Calculated properties

formula	space group	case	functional	remark	result
TiTaCd2	P4/mmm	-	MACE-MPA-0 (machine-learned potential)	-	lowest optical phonon frequency at Γ (imaginary shown as negative) 80.23 cm-1
Sc2MnCo2Sn	P-3m1	-	MACE-MPA-0 (machine-learned potential)	-	V/N 15.6 Å³ per atom
PdPbF6	R-3	+2% biaxial strain in the (0001) plane	GW (G0W0 from HSE06)	-	theoretical min. direct gap 5.645 eV
MgHg4S4Se	R3m	+0.8% biaxial strain in the (0001) plane	r2SCAN meta-GGA	-	E_strained − E_unstrained 0.962 meV atom⁻¹; direction-averaged in-plane stress σip (positive for tension) 0.734 GPa
Hf6NiGe2	P-62m	-	PET-OMat-S (machine-learned potential)	-	Hill-averaged shear modulus GH 62.31 GPa; VRH-averaged elastic modulus E 160.6 GPa; second-order elastic constant C11 213.1 GPa; second-order elastic constant C12 84.77 GPa; second-order elastic constant C13 97.54 GPa; second-order elastic constant C33 161.5 GPa
AlGa2B2P5	Imm2	-	DFT-LDA	doubtful: the gap is so narrow that the bands may be inverted	harmonic mean of the directional hole effective masses 0.405 m_0
Rb2YSbTe4	P2/m	-	PET-MAD-S 1.6 (machine-learned potential)	-	heat of formation -1.16 eV per atom
YSc2InN4	Pmmm	+2.25% biaxial strain in the (010) plane, other dimensions held	LAK	-	theoretical min. direct gap 1.262 eV
ZrCuSn	P63mc	+0.5% biaxial strain in the (0001) plane	DFT (PBEsol)	-	V/N 18.4 Å³ per atom
CaO3	Aea2	-	SevenNet-0 (machine-learned potential)	-	heat of formation -1.44 eV per atom
V5Pd	Cmmm	-	HSE03	-	V/N 13.3 Å³ per atom
BaMg4Sn2Si	P4/mmm	on the lattice of BaMg4Ge2Si	HSE06 hybrid DFT	-	theoretical bandgap 0.00 eV
BaPtGa3	I4mm	-	r²SCAN+SOC	-	heat of formation -0.70 eV per atom
ZrAuIn2	P4/mmm	-	r2SCAN meta-GGA	-	lowest optical phonon frequency at Γ (imaginary shown as negative) 58.29 cm-1
Lu2AuO2	I4/mmm	-	r2SCAN meta-GGA	-	theoretical density 11.61 g/cm^3; nearest-neighbor distance averaged over all atoms 2.388 Å; lattice parameter a 3.783 Å; c-axis length 11.57 Å; average distance from the Lu site to its 4 nearest neighbors 2.177 Å
AuSnBi	F-43m	-	DFT (PBEsol)	-	incompressibility 75 GPa
Ti4NbCo	P4/mmm	-	PBEsol+DMFT	-	theoretical bandgap 0.00 eV
CoCuAl	I4mm	-1.2% uniaxial strain along [110]	HISS	-	near-Fermi-level density of states (DOS, window half-width ≈ 0.2 eV) 0.261 states/eV per atom; mean Fermi speed 7.990 10⁵ m/s
LaAgNiZn	R3m	-	PET-OMat-S (machine-learned potential)	-	heat of formation -0.28 eV per atom
scheelite-type calcium tungsten oxide	-	-2% uniaxial strain along [001]	HSE06 hybrid DFT	-	theoretical bandgap 5.82 eV
Nb3C2	R-3c	on the lattice of Zr3C2	r2SCAN meta-GGA	-	nearest-neighbor distance averaged over all atoms 2.309 Å; average distance from the Nb site to its 4 nearest neighbors 2.333 Å
Zr2Ir	I4/mcm	+3% shear strain between [100] and [001]	PET-OMat-S (machine-learned potential)	without LO-TO splitting	ω_max(Γ) 193 cm-1
ScCoIr2B2	Cccm	+2% biaxial strain in the (010) plane	HSE03	-	near-Fermi-level density of states (DOS, window half-width ≈ 0.4 eV) 0.294 states/eV per atom; E_strained − E_unstrained 13.91 meV atom⁻¹; direction-averaged in-plane stress σip (positive for tension) 9.078 GPa
Mg3Au2Ag3	P-62m	-	AM05	-	heat of formation -0.31 eV per atom